First-principles data

* GaMe3 adsorbed on amorphous Al2O3 with 7.2 F per nm², associative (non-dissociative) adsorption at 0.90 nm⁻²: r2SCAN+rVV10 (remark: not checked against measurements; one small patch, and a learned potential made the glass; the surface is metastable, as it has a lower form; at best metastable, as a reacted form is lower in r2SCAN+rVV10; a bond of the surface opens) binding energy to the surface (negative if bound) -0.97 eV
* bond scission in CH2CCH* yielding CHCCH* + H* on hexagonal MoSi2(10-11) terminated by Si atoms: rev-vdW-DF2 stretched C-H bond length in the TS geometry (bond breaking) 1.73 angstrom, modulus of the imaginary harmonic frequency of the transition structure on a rigid slab 659 cm^-1, transition-state net Bader charge of the adsorbate -2.71 e, zero-point energy contribution to the forward activation barrier -0.16 eV